First-principles data

With PBEsol ΔSCF on r²SCAN geometries, we obtain for the oxygen–silicon complex (O_N–Si_N) in β-silicon nitride (charge -2, on the N site with 3 Si at 1.73 to 1.74 Å, atom: N with 3 Si at 1.68 to 1.90 Å, 2.4 Å from the defect) (remark: such values missed their lab check) a ΔEB(N 1s) relative to the same site in the perfect lattice of -1.69 eV and a N 1s binding energy minus its site-averaged value in the defect-free lattice of -1.59 eV.